## MgZn7Se8 (space group F-43m), Re on Zn's site, an ordered alloy, on the 4b site with 4 Se neighbours at a mean 2.47 Å
r2SCAN results
Bader charge of the Re atom (defect charge +3): 1.05 e
Bader charge of the Re atom (defect charge +2): 0.95 e
Bader charge of the Re atom (defect charge +1): 0.82 e
Bader charge of the Re atom (defect charge 0): 0.74 e

## Ga7AlAs8 (space group F-43m, no. 216), Re(Al), ordered phase of the alloy
r2SCAN results
Bader charge of the Re atom (defect charge +1): 0.49 e
Bader charge of the Re atom (defect charge 0): 0.41 e

## Pb2ZrTiO6 (space group R3m, no. 160), Re(Zr)
r2SCAN results
Bader charge of the Re atom (defect charge +3): 3.08 e
Bader charge of the Re atom (defect charge +2): 2.83 e
Bader charge of the Re atom (defect charge +1): 2.55 e
Bader charge of the Re atom (defect charge 0): 2.26 e
Bader charge of the Re atom (defect charge -1): 2.09 e
Bader charge of the Re atom (defect charge -2): 1.95 e